r²SCAN run on HfAuAgZn (space group F-43m, No. 216) finished: formation energy per atom = -0.3 eV atom⁻¹
rSCAN run on Ta2ZrWC2 (space group P3m1, No. 156) finished: formation energy per atom = -0.6 eV atom⁻¹
HSE06 run on MgMoN2 (space group P63mc, No. 186) finished: formation energy per atom = -0.6 eV atom⁻¹
GGA-PBEsol run on AuCu3 (space group Pmmm, No. 47) finished: formation energy per atom = 0.0 eV atom⁻¹; vs experiment: AuCu3 (phase not stated): formation enthalpy -27.5 kJ/mol (298 K)
r²SCAN+D3(BJ) run on HfW3Se7Te (space group P3m1, No. 156) finished: formation energy per atom = -0.7 eV atom⁻¹
LDA run on Li2PbGeS4 (space group I-42m) finished: formation energy per atom = -0.9 eV atom⁻¹
GGA-PBEsol run on ScTiAl6 (space group P-6m2, No. 187) finished: formation energy per atom = -0.4 eV atom⁻¹
r²SCAN+D3(BJ)-ATM run on AgHgPTe4 (space group Pc, No. 7) (remark: doubtful: it includes the strain energy of another functional's geometry) finished: formation energy per atom = 0.0 eV atom⁻¹
LDA run on D03 Fe3Ga (space group Fm-3m, No. 225) finished: formation energy per atom = -0.1 eV atom⁻¹
revTPSS run on LuTaSe4 (space group P2/c, No. 13) (remark: doubtful: it includes the strain energy of another functional's geometry) finished: formation energy per atom = -1.1 eV atom⁻¹
r²SCAN+D4 run on KAg2PS4 (space group I-42m, No. 121) finished: formation energy per atom = -0.6 eV atom⁻¹
r²SCAN run on ordered InSb0.25P0.75 (space group Pm-3m, No. 221) finished: formation energy per atom = 0.0 eV atom⁻¹